Relaxed structures from a DFT study of interstitial C near the interface of Al2O3 on 4H-SiC(0001)

They can include metastable forms and reference structures, such as a clean host or a free molecule. Learned potentials proposed many of the starting structures, and made any amorphous part.

A periodic cell (Al50C76H4O81Si75), relaxed in r2SCAN:
286
Lattice="11.0974 0 0 -0.4268 11.0892 0 0.2194 0.2714 24.2736" pbc="T T T"
C 8.156 0.789 0.107
C 10.311 3.08 0.225
C 7.298 3.742 0.209
C 4.253 4.439 0.176
C 6.469 6.647 0.234
C 0.426 8.207 0.21
C 5.574 9.615 0.194
C 0.04 0.082 0.288
C 5.156 1.512 0.308
C 3.407 7.507 0.299
C 8.661 8.905 0.26
C 2.569 10.483 0.27
C 2.185 2.334 0.381
C 1.275 5.242 0.392
C 9.445 5.975 0.429
Si 6.469 0.259 0.797
Si 8.589 2.513 0.782
Si 5.587 3.266 0.829
Si 4.719 6.185 0.771
Si 6.878 8.39 0.797
Si 8.98 10.678 0.844
Si 0.438 1.834 0.883
Si 7.716 5.441 0.903
Si 1.685 7.015 0.885
Si 3.905 9.206 0.899
Si 0.86 9.896 0.883
Si 3.472 1.072 0.972
Si 2.614 4.053 1.009
Si 9.902 7.695 0.986
Si 10.69 4.738 1.06
C 6.457 0.292 2.72
C 8.586 2.515 2.721
C 5.588 3.265 2.742
C 4.722 6.22 2.711
C 6.896 8.431 2.717
C 9.009 10.662 2.749
C 3.459 1.055 2.82
C 0.475 1.796 2.779
C 7.721 5.464 2.79
C 1.735 6.965 2.788
C 9.869 7.7 2.842
C 3.876 9.201 2.776
C 0.903 9.92 2.776
C 2.603 4.02 2.853
C 10.704 4.736 2.889
Si 1.744 0.553 3.413
Si 9.854 1.295 3.389
Si 6.879 2.023 3.357
Si 3.901 2.784 3.429
Si 8.983 4.227 3.431
Si 6.006 4.99 3.384
Si 3.034 5.755 3.417
Si 8.149 7.197 3.407
Si 5.174 7.943 3.356
Si 2.175 8.688 3.413
Si 10.287 9.436 3.413
Si 7.305 10.156 3.373
Si 4.332 10.908 3.406
Si 0.896 3.504 3.46
Si 0.047 6.474 3.465
C 1.753 0.55 5.303
C 9.861 1.294 5.292
C 6.875 2.025 5.269
C 3.896 2.772 5.313
C 0.904 3.503 5.335
C 8.998 4.239 5.319
C 6.014 4.99 5.284
C 3.038 5.738 5.31
C 0.049 6.467 5.34
C 8.151 7.204 5.302
C 5.171 7.944 5.269
C 2.183 8.684 5.306
C 10.291 9.433 5.303
C 7.304 10.155 5.277
C 4.322 10.903 5.295
Si 6.456 0.299 5.908
Si 3.465 1.042 5.919
Si 0.473 1.775 5.932
Si 8.572 2.516 5.923
Si 5.608 3.264 5.913
Si 2.615 4.006 5.933
Si 10.713 4.736 5.943
Si 7.721 5.479 5.924
Si 4.747 6.225 5.919
Si 1.759 6.961 5.943
Si 9.859 7.705 5.929
Si 6.873 8.436 5.918
Si 3.896 9.176 5.917
Si 0.903 9.913 5.927
Si 9.006 10.658 5.917
C 6.452 0.295 7.796
C 3.467 1.039 7.803
C 0.48 1.771 7.815
C 8.572 2.517 7.813
C 5.613 3.267 7.8
C 2.618 4 7.819
C 10.718 4.734 7.825
C 7.734 5.484 7.809
C 4.753 6.222 7.81
C 1.762 6.95 7.828
C 9.863 7.706 7.808
C 6.873 8.434 7.812
C 3.896 9.176 7.812
C 0.908 9.902 7.812
C 9.008 10.657 7.806
Si 8.146 0.788 8.44
Si 5.182 1.537 8.416
Si 2.194 2.27 8.434
Si 10.284 2.998 8.429
Si 4.332 4.493 8.432
Si 9.439 5.984 8.443
Si 3.474 7.452 8.442
Si 0.474 8.177 8.448
Si 8.579 8.932 8.445
Si 2.61 10.406 8.443
Si 10.724 11.128 8.436
Si 7.311 3.772 8.455
Si 1.332 5.223 8.454
Si 6.46 6.707 8.458
Si 5.602 9.665 8.46
C 8.132 0.784 10.339
C 5.185 1.546 10.284
C 2.205 2.269 10.341
C 10.277 2.982 10.307
C 4.334 4.484 10.327
C 9.456 5.996 10.316
C 3.472 7.449 10.335
C 0.484 8.161 10.345
C 8.578 8.938 10.327
C 2.609 10.409 10.347
C 10.731 11.112 10.325
C 7.319 3.789 10.375
C 1.335 5.207 10.362
C 6.467 6.699 10.354
C 5.597 9.661 10.374
Si 3.499 1.047 10.926
Si 0.481 1.76 10.886
Si 8.562 2.505 10.899
Si 5.615 3.256 10.938
Si 2.632 3.991 10.925
Si 10.694 4.721 10.933
Si 4.758 6.214 10.932
Si 1.771 6.93 10.937
Si 9.003 10.657 10.93
Si 6.422 0.306 10.977
Si 7.786 5.527 11.032
Si 9.859 7.715 10.961
Si 6.88 8.421 11.007
Si 3.889 9.17 10.958
Si 0.908 9.876 10.956
H 0.511 1.727 12.363
H 4.674 6.177 12.438
O 10.564 4.621 12.513
O 6.233 0.393 12.618
O 3.662 1.102 12.589
O 8.446 2.471 12.57
O 5.577 3.162 12.606
O 2.78 3.998 12.598
O 1.925 6.922 12.596
O 9.751 7.877 12.615
O 6.921 8.27 12.606
O 3.781 9.277 12.609
O 0.877 9.666 12.612
O 9.086 10.75 12.565
O 8.011 5.66 12.67
Al 4.295 10.85 13.47
Al 3.925 2.825 13.582
Al 9.264 4.112 13.606
Al 8.126 7.42 13.569
Al 6.875 2.32 13.74
Al 2.019 8.525 13.677
Al 10.212 9.4 13.709
Al 9.603 1.064 13.781
Al 2.729 5.595 13.779
O 10.357 2.662 14.155
O 10.562 11.131 14.383
O 2.161 1.866 14.542
O 7.983 1.026 14.628
O 5.096 1.88 14.636
Al 0.9 3.141 14.609
O 7.693 3.753 14.596
O 1.285 4.923 14.584
O 8.728 8.899 14.623
O 2.681 10.189 14.566
O 3.959 4.452 14.67
O 2.964 7.207 14.709
O 0.446 8.549 14.78
Al 1.181 11.245 14.781
O 9.682 5.29 14.965
O 5.178 10.402 15.099
O 7.575 6.831 15.232
Al 7.886 5.139 15.719
Al 0.122 5.622 15.691
Al 6.668 11.18 15.791
Al 3.82 9.633 16.026
Al 8.142 8.391 16.221
Al 4.715 1.428 16.303
Al 4.452 4.463 16.358
Al 2.934 7.205 16.461
O 0.647 10.698 16.514
C 0.822 3.144 16.571
Al 0.405 8.61 16.617
O 10.727 2.293 16.826
O 6.212 4.386 16.765
O 0.996 6.775 16.801
O 4.555 8.042 16.83
O 2.302 8.871 16.812
O 6.359 1.386 16.898
O 7.378 10.013 16.896
O 3.421 11.145 16.932
O 3.944 2.855 17.023
O 9.72 8.452 17.15
O 0.319 4.477 17.201
O 3.249 5.576 17.202
O 8.878 5.112 17.31
Al 0.137 0.752 17.522
Al 2.356 2.622 17.732
O 7.284 7.446 17.696
Al 6.735 2.93 17.758
Al 9.816 3.61 17.81
Al 1.968 10.509 17.849
O 8.407 2.628 18.1
Al 1.693 5.448 18.217
Al 5.635 7.795 18.224
O 1.709 1.103 18.339
Al 8.62 6.51 18.374
O 0.576 9.138 18.588
O 9.625 11.194 18.592
Al 7.16 10.281 18.705
O 5.579 9.447 18.93
O 2.068 3.8 19.024
Al 9.906 9.055 19.011
O 10.467 2.824 19.335
O 2.757 9.974 19.299
Al 9.12 1.48 19.428
O 6.111 3.501 19.392
O 9.867 7.197 19.407
O 7.511 0.728 19.541
O 5.349 6.48 19.52
O 4.818 1.062 19.609
O 1.594 6.537 19.625
O 8.19 9.196 19.607
Al 4.365 10.454 19.745
O 8.123 5.523 19.762
Al 1.777 8.486 19.824
Al 6.459 5.139 19.958
Al 0.931 2.942 20.113
Al 5.768 2.143 20.533
O 3.307 8.093 20.654
Al 9.437 6.284 20.937
O 10.181 9.712 20.936
O 1.446 1.445 21.013
Al 4.41 6.898 21.066
O 9.615 1.183 21.229
O 0.678 4.256 21.219
Al 1.499 5.878 21.403
Al 8.503 9.173 21.411
Al 11.143 0.285 21.484
O 1.342 9.183 21.505
O 4.487 10.219 21.506
O 4.344 2.644 21.626
O 3.381 5.493 21.579
O 11.022 6.891 21.742
O 8.277 7.384 21.719
O 7.161 2.345 21.79
O 6.446 5.148 21.789
O 5.71 7.847 21.885
O 9.247 4.702 22.023
O 7.255 10.337 21.97
Al 2.933 1.483 22.079
Al 2.999 9.332 22.079
Al 8.222 0.938 22.351
Al 7.652 3.952 22.515
Al -0.009 8.568 22.532
Al 5.752 9.565 22.515
Al 3.855 4.105 22.632
Al 6.882 6.768 22.583
Al 10.849 4.237 22.755
O 2.728 11.007 23.022
O 0.392 0.311 23.138
O 3.466 8.019 23.149
O 9.356 9.146 23.117
O 2.538 2.834 23.181
O 1.226 5.299 23.236
H 5.343 1.773 23.489
H 9.718 6.297 23.615

A periodic cell (Al50C76H4O81Si75), relaxed in r2SCAN:
286
Lattice="11.0974 0 0 -0.4268 11.0892 0 0.2194 0.2714 24.2736" pbc="T T T"
C 8.152 0.772 0.123
C 10.313 3.044 0.206
C 7.301 3.726 0.205
C 4.262 4.413 0.171
C 6.465 6.635 0.231
C 0.422 8.177 0.213
C 5.562 9.606 0.179
C 0.033 0.06 0.302
C 5.156 1.494 0.316
C 1.274 5.201 0.349
C 3.411 7.491 0.285
C 8.662 8.888 0.256
C 2.567 10.452 0.285
C 2.194 2.306 0.382
C 9.442 5.955 0.419
Si 6.463 0.242 0.804
Si 8.59 2.495 0.78
Si 5.593 3.249 0.833
Si 4.721 6.165 0.764
Si 6.871 8.38 0.786
Si 0.441 1.811 0.885
Si 7.714 5.427 0.897
Si 1.687 6.983 0.858
Si 3.903 9.186 0.903
Si 0.855 9.872 0.885
Si 8.976 10.659 0.854
Si 3.474 1.048 0.982
Si 2.62 4.028 0.994
Si 10.687 4.71 1.026
Si 9.896 7.672 0.986
C 6.455 0.279 2.727
C 8.589 2.503 2.72
C 5.591 3.252 2.746
C 4.723 6.207 2.707
C 6.893 8.423 2.712
C 3.461 1.04 2.828
C 0.479 1.783 2.78
C 2.606 4.007 2.843
C 7.721 5.454 2.786
C 1.737 6.945 2.77
C 9.868 7.687 2.841
C 3.877 9.188 2.78
C 0.902 9.905 2.778
C 9.007 10.648 2.756
C 10.708 4.721 2.866
Si 1.745 0.54 3.417
Si 9.857 1.285 3.39
Si 6.881 2.012 3.36
Si 3.902 2.773 3.43
Si 8.988 4.218 3.423
Si 6.007 4.979 3.384
Si 3.035 5.741 3.412
Si 8.147 7.188 3.402
Si 5.173 7.932 3.356
Si 2.175 8.672 3.408
Si 10.287 9.424 3.415
Si 7.303 10.146 3.377
Si 4.332 10.894 3.414
Si 0.898 3.494 3.453
Si 0.049 6.457 3.452
C 1.755 0.545 5.309
C 9.865 1.29 5.294
C 6.877 2.02 5.274
C 3.897 2.768 5.316
C 0.907 3.5 5.332
C 9.003 4.235 5.313
C 6.014 4.987 5.286
C 3.039 5.732 5.308
C 0.052 6.461 5.332
C 8.152 7.202 5.298
C 5.171 7.94 5.271
C 2.183 8.676 5.305
C 10.294 9.429 5.306
C 7.304 10.153 5.282
C 4.321 10.897 5.304
Si 6.455 0.297 5.915
Si 3.465 1.04 5.928
Si 0.477 1.774 5.935
Si 8.577 2.513 5.921
Si 5.609 3.261 5.917
Si 2.616 4.003 5.935
Si 10.716 4.733 5.941
Si 7.724 5.478 5.917
Si 4.747 6.222 5.921
Si 1.76 6.955 5.943
Si 9.862 7.702 5.924
Si 6.873 8.433 5.918
Si 3.894 9.171 5.923
Si 0.906 9.909 5.932
Si 9.008 10.656 5.919
C 6.447 0.298 7.806
C 3.468 1.048 7.816
C 0.486 1.777 7.822
C 8.578 2.517 7.812
C 5.617 3.269 7.809
C 2.621 4.003 7.824
C 10.722 4.737 7.825
C 7.739 5.49 7.801
C 4.752 6.227 7.815
C 1.763 6.953 7.83
C 9.868 7.71 7.803
C 6.873 8.438 7.81
C 3.891 9.179 7.824
C 0.914 9.908 7.821
C 9.01 10.662 7.808
Si 8.143 0.791 8.441
Si 5.179 1.542 8.433
Si 10.29 3.004 8.434
Si 7.324 3.78 8.445
Si 4.333 4.5 8.437
Si 9.444 5.992 8.438
Si 8.581 8.935 8.439
Si 10.727 11.136 8.439
Si 2.196 2.28 8.453
Si 1.336 5.228 8.457
Si 6.464 6.712 8.454
Si 3.47 7.455 8.457
Si 0.477 8.182 8.452
Si 5.599 9.665 8.464
Si 2.615 10.42 8.461
C 8.121 0.79 10.342
C 5.181 1.562 10.314
C 10.282 2.997 10.315
C 4.341 4.497 10.334
C 9.464 6.014 10.308
C 6.475 6.71 10.343
C 0.489 8.175 10.35
C 8.578 8.946 10.319
C 10.734 11.126 10.327
C 2.203 2.294 10.373
C 7.345 3.805 10.358
C 1.34 5.217 10.364
C 3.464 7.455 10.36
C 5.589 9.661 10.376
C 2.618 10.442 10.377
Si 0.478 1.773 10.911
Si 8.571 2.511 10.895
Si 5.649 3.283 10.896
Si 10.699 4.742 10.932
Si 4.774 6.229 10.948
Si 9 10.665 10.907
Si 6.406 0.299 10.995
Si 3.491 1.091 10.991
Si 2.637 4.019 10.952
Si 7.798 5.548 11.026
Si 1.758 6.932 10.963
Si 9.863 7.732 10.962
Si 6.881 8.429 11.002
Si 3.882 9.177 10.969
Si 0.914 9.893 10.962
H 0.488 1.73 12.39
H 4.745 6.201 12.441
O 10.591 4.71 12.512
O 9.075 10.752 12.545
O 6.159 0.339 12.628
O 8.477 2.448 12.561
O 5.692 3.249 12.572
O 2.819 4.061 12.636
O 1.85 6.897 12.631
O 9.749 7.915 12.619
O 6.918 8.293 12.602
O 3.741 9.273 12.634
O 0.904 9.688 12.609
O 3.626 1.215 12.684
O 8.018 5.702 12.661
Al 4.158 3.068 13.528
Al 4.22 10.871 13.499
Al 8.11 7.423 13.569
Al 9.607 1.135 13.732
Al 9.359 4.2 13.654
Al 2.078 8.516 13.65
Al 10.1 9.476 13.66
Al 6.96 2.393 13.769
Al 2.513 5.497 13.929
O 10.367 2.715 14.151
O 10.472 11.159 14.392
O 7.999 1.039 14.577
O 5.184 2.059 14.639
O 7.758 3.802 14.585
O 8.702 8.903 14.634
O 2.725 10.157 14.632
O 3.934 4.459 14.743
O 2.863 7.154 14.738
O 0.478 8.893 14.818
O 1.171 4.727 14.878
O 9.705 5.361 15.006
Al 0.979 10.764 14.966
O 1.906 1.529 15.147
O 7.546 6.849 15.222
O 5.099 10.631 15.23
Al 0.611 2.999 15.251
Al 7.884 5.172 15.749
Al 6.773 11.188 15.781
Al 0.052 5.598 15.973
Al 4.903 1.352 16.234
C 2.158 2.305 16.238
Al 8.103 8.364 16.23
Al 3.774 9.704 16.157
Al 4.518 4.485 16.42
Al 2.817 7.221 16.501
O 0.946 6.943 16.643
O 10.674 2.33 16.651
O 6.316 4.531 16.735
Al 0.306 8.63 16.674
O 0.423 10.648 16.71
O 6.542 1.37 16.888
O 4.486 8.084 16.855
O 2.251 8.955 16.874
O 7.36 9.973 16.879
O 3.385 11.257 17.074
O 4.502 2.857 17.22
O 3.252 5.571 17.228
O 9.653 8.411 17.191
O 8.921 5.134 17.288
O 0.311 4.675 17.541
Al 11.095 0.927 17.636
Al 6.687 3.002 17.725
O 7.251 7.431 17.709
Al 9.938 3.602 17.786
Al 1.772 10.432 17.966
Al 3.115 2.035 18.11
O 8.388 2.78 18.231
Al 5.615 7.838 18.231
Al 1.859 5.114 18.338
Al 8.61 6.487 18.371
O 1.608 1.022 18.52
O 9.339 11.248 18.524
O 0.523 9.054 18.667
Al 7.189 10.363 18.689
O 5.554 9.544 18.868
O 2.342 3.478 19.004
Al 9.844 8.991 19.056
O 10.585 2.587 19.22
O 2.699 9.93 19.343
O 4.522 1.192 19.427
O 6.077 3.511 19.403
O 9.82 7.193 19.443
Al 9.012 1.556 19.464
O 5.344 6.494 19.524
O 7.288 0.827 19.608
O 1.673 6.379 19.627
O 8.119 9.214 19.635
Al 4.293 10.519 19.647
O 8.109 5.507 19.766
Al 1.753 8.373 19.854
Al 1.055 2.727 19.998
Al 6.445 5.138 19.961
Al 5.806 2.056 20.427
O 3.311 8.066 20.656
Al 9.425 6.244 20.94
O 10.147 9.719 20.908
O 1.479 1.332 21.073
O 0.734 4.091 21.131
Al 4.414 6.873 21.075
O 9.576 1.184 21.227
Al 1.514 5.747 21.376
Al 8.484 9.164 21.429
O 4.477 10.298 21.419
Al 11.11 0.263 21.504
O 1.32 9.103 21.521
O 4.392 2.53 21.623
O 3.422 5.433 21.585
O -0.057 6.815 21.717
O 8.288 7.364 21.74
O 7.159 2.342 21.792
O 6.443 5.154 21.798
O 5.717 7.87 21.862
O 9.272 4.641 21.994
Al 2.993 9.32 22.038
O 7.247 10.344 21.984
Al 2.959 1.42 22.109
Al 8.205 0.943 22.38
Al 7.65 3.941 22.506
Al -0.003 8.476 22.549
Al 5.719 9.591 22.479
Al 3.915 4.033 22.616
Al 6.872 6.777 22.581
Al 10.88 4.11 22.682
O 2.739 10.945 23.039
O 3.508 8.04 23.135
O 9.368 9.128 23.113
O 0.356 0.324 23.155
O 2.582 2.79 23.183
O 1.228 5.207 23.189
H 5.348 1.755 23.495
H 9.715 6.262 23.605

A periodic cell (Al50C76H4O81Si75), relaxed in r2SCAN:
286
Lattice="11.0974 0 0 -0.4268 11.0892 0 0.2194 0.2714 24.2736" pbc="T T T"
C 8.171 0.78 0.123
C 10.315 3.066 0.228
C 7.303 3.728 0.216
C 4.273 4.423 0.177
C 6.477 6.637 0.225
C 0.428 8.189 0.214
C 5.58 9.608 0.185
C 0.048 0.074 0.293
C 5.166 1.499 0.312
C 3.42 7.493 0.281
C 8.669 8.895 0.265
C 2.578 10.459 0.283
C 2.204 2.322 0.378
C 1.284 5.222 0.388
C 9.452 5.962 0.43
Si 6.477 0.248 0.802
Si 8.597 2.504 0.794
Si 5.598 3.253 0.842
Si 4.731 6.171 0.768
Si 6.884 8.381 0.795
Si 0.45 1.825 0.883
Si 7.722 5.431 0.904
Si 1.695 7 0.875
Si 3.915 9.189 0.899
Si 0.864 9.881 0.885
Si 8.992 10.666 0.858
Si 3.482 1.056 0.98
Si 2.63 4.04 1.005
Si 9.906 7.682 0.994
Si 10.697 4.725 1.061
C 6.463 0.283 2.722
C 8.594 2.507 2.726
C 5.596 3.255 2.748
C 4.729 6.211 2.707
C 6.901 8.423 2.714
C 3.467 1.045 2.824
C 0.486 1.79 2.777
C 2.612 4.012 2.849
C 7.727 5.457 2.789
C 1.744 6.954 2.78
C 9.876 7.692 2.845
C 3.883 9.19 2.774
C 0.908 9.912 2.776
C 9.017 10.653 2.755
C 10.711 4.728 2.888
Si 1.75 0.545 3.418
Si 9.864 1.289 3.394
Si 6.886 2.014 3.364
Si 3.907 2.776 3.434
Si 8.99 4.221 3.434
Si 6.012 4.982 3.387
Si 3.041 5.747 3.418
Si 8.155 7.19 3.408
Si 5.18 7.934 3.357
Si 2.181 8.679 3.412
Si 10.294 9.427 3.419
Si 7.31 10.148 3.375
Si 4.338 10.897 3.41
Si 0.905 3.498 3.462
Si 0.055 6.465 3.465
C 1.758 0.546 5.306
C 9.869 1.29 5.293
C 6.88 2.019 5.272
C 3.9 2.768 5.316
C 0.91 3.499 5.336
C 9.005 4.235 5.318
C 6.019 4.987 5.285
C 3.042 5.733 5.311
C 0.055 6.462 5.339
C 8.158 7.2 5.299
C 5.175 7.939 5.267
C 2.186 8.677 5.304
C 10.298 9.428 5.305
C 7.308 10.151 5.276
C 4.324 10.897 5.296
Si 6.458 0.294 5.909
Si 3.468 1.04 5.926
Si 0.479 1.774 5.939
Si 8.58 2.511 5.924
Si 5.612 3.261 5.917
Si 2.619 4.002 5.94
Si 10.719 4.732 5.949
Si 7.728 5.477 5.923
Si 4.75 6.221 5.922
Si 1.762 6.956 5.949
Si 9.866 7.701 5.931
Si 6.878 8.431 5.915
Si 3.897 9.169 5.919
Si 0.908 9.909 5.933
Si 9.011 10.654 5.918
C 6.449 0.291 7.793
C 3.469 1.044 7.809
C 0.486 1.774 7.822
C 8.578 2.514 7.81
C 5.617 3.267 7.802
C 2.62 3.999 7.824
C 10.723 4.733 7.831
C 7.742 5.485 7.802
C 4.753 6.222 7.81
C 1.761 6.948 7.833
C 9.87 7.705 7.809
C 6.876 8.431 7.802
C 3.892 9.171 7.811
C 0.913 9.903 7.817
C 9.011 10.655 7.801
Si 8.144 0.785 8.431
Si 5.184 1.538 8.423
Si 10.288 2.999 8.44
Si 7.321 3.775 8.445
Si 4.332 4.494 8.437
Si 9.445 5.986 8.447
Si 8.58 8.928 8.439
Si 5.6 9.656 8.45
Si 10.727 11.131 8.436
Si 2.197 2.274 8.456
Si 1.337 5.221 8.465
Si 6.465 6.705 8.452
Si 3.469 7.447 8.451
Si 0.478 8.179 8.46
Si 2.617 10.413 8.45
C 8.121 0.778 10.321
C 5.189 1.554 10.293
C 10.273 2.988 10.321
C 4.334 4.489 10.328
C 9.465 6.006 10.32
C 6.473 6.697 10.338
C 3.459 7.44 10.347
C 8.573 8.935 10.318
C 5.587 9.644 10.35
C 10.729 11.12 10.317
C 2.203 2.282 10.372
C 7.335 3.799 10.353
C 1.339 5.205 10.372
C 0.487 8.174 10.363
C 2.619 10.428 10.351
Si 0.474 1.763 10.914
Si 8.553 2.499 10.888
Si 5.636 3.275 10.901
Si 10.699 4.729 10.944
Si 4.769 6.218 10.943
Si 3.878 9.16 10.943
Si 8.996 10.656 10.895
Si 6.409 0.28 10.967
Si 3.502 1.072 10.967
Si 2.639 4.003 10.964
Si 7.795 5.536 11.027
Si 1.756 6.923 10.967
Si 9.859 7.728 10.973
Si 6.872 8.417 10.993
Si 0.916 9.902 10.958
H 0.477 1.706 12.388
H 4.736 6.198 12.432
O 8.413 2.43 12.546
O 10.603 4.685 12.528
O 9.054 10.739 12.53
O 6.188 0.272 12.591
O 3.674 1.151 12.63
O 5.654 3.261 12.566
O 2.821 4.045 12.649
O 1.841 6.89 12.634
O 9.732 7.911 12.631
O 6.893 8.267 12.593
O 3.742 9.24 12.603
O 0.915 9.75 12.609
O 8.02 5.688 12.667
Al 4.228 10.835 13.422
Al 4.127 3.041 13.599
Al 9.349 4.169 13.65
Al 8.084 7.413 13.567
Al 9.537 1.078 13.737
Al 2.039 8.531 13.658
Al 10.061 9.46 13.7
Al 6.93 2.411 13.757
Al 2.568 5.484 13.918
O 10.269 2.662 14.129
O 10.323 11.091 14.486
O 7.961 1.064 14.611
O 1.808 1.559 14.617
O 5.272 2 14.56
O 7.75 3.809 14.592
O 8.627 8.901 14.623
O 2.759 10.144 14.618
O 4.053 4.608 14.693
O 2.859 7.155 14.729
O 0.473 8.892 14.769
Al 0.982 10.95 14.801
O 1.299 4.554 14.947
Al 0.68 2.793 14.992
O 9.774 5.274 15.036
O 7.595 6.818 15.249
O 5.122 10.612 15.198
Al 7.969 5.154 15.747
Al 6.742 11.248 15.823
Al 4.786 1.117 16.045
Al 0.152 5.491 15.966
O 3.476 2.378 16.136
Al 3.818 9.586 16.094
Al 8.116 8.385 16.237
Al 4.541 4.703 16.399
Al 2.755 7.215 16.481
O 10.99 2.418 16.627
O 0.903 6.946 16.555
Al 0.336 8.671 16.61
O 0.599 10.687 16.622
O 6.323 4.501 16.779
O 4.553 8.023 16.799
O 6.337 1.455 16.891
O 2.296 8.893 16.881
O 7.344 10.04 16.925
O 3.541 11.041 17.124
C 3.891 3.02 17.174
O 9.673 8.5 17.156
O 8.95 5.095 17.319
O 3.232 5.696 17.311
Al 0.256 0.958 17.54
O 0.397 4.724 17.631
Al 6.858 2.994 17.678
Al 10.068 3.592 17.744
O 7.286 7.452 17.724
Al 1.932 10.46 17.872
O 8.537 2.638 18.044
Al 5.617 7.777 18.211
O 1.845 1.097 18.407
Al 8.647 6.486 18.367
Al 1.904 5.177 18.457
O 9.672 11.251 18.535
O 0.566 9.06 18.621
Al 7.106 10.314 18.714
Al 3.297 2.054 18.771
O 5.546 9.457 18.926
Al 9.894 9.089 18.986
O 10.611 2.66 19.245
O 6.162 3.448 19.349
O 2.363 3.572 19.279
Al 9.156 1.48 19.38
O 9.815 7.249 19.432
O 2.646 10.02 19.406
O 7.381 0.828 19.548
O 5.351 6.448 19.513
O 4.626 1.117 19.587
O 8.188 9.311 19.622
O 1.673 6.448 19.712
Al 4.286 10.402 19.714
O 8.126 5.505 19.76
Al 1.765 8.415 19.841
Al 6.466 5.107 19.944
Al 0.976 2.861 20.145
Al 5.957 2.025 20.454
O 3.397 8.142 20.58
Al 9.422 6.284 20.927
O 1.518 1.382 21.049
O 10.21 9.705 20.951
Al 4.418 6.891 21.063
O 9.621 1.168 21.192
O 0.644 4.2 21.212
Al 8.521 9.183 21.415
Al 11.155 0.266 21.485
Al 1.489 5.821 21.451
O 1.365 9.041 21.539
O 4.513 10.294 21.476
O 4.423 2.576 21.604
O 3.41 5.477 21.609
O 8.271 7.394 21.711
O 7.211 2.33 21.798
O 6.436 5.135 21.782
O 10.997 6.834 21.756
O 5.724 7.865 21.862
O 9.227 4.693 22.025
O 7.272 10.357 21.971
Al 2.993 1.448 22.131
Al 3.02 9.32 22.052
Al 8.274 0.938 22.383
Al 7.646 3.95 22.526
Al -0.012 8.51 22.546
Al 5.763 9.582 22.501
Al 3.936 4.071 22.617
Al 6.88 6.772 22.572
Al 10.821 4.22 22.754
O 2.735 10.96 23.031
O 0.369 0.342 23.141
O 3.507 8.018 23.124
O 9.364 9.135 23.122
O 2.601 2.822 23.178
O 1.222 5.26 23.235
H 5.361 1.765 23.491
H 9.723 6.287 23.616
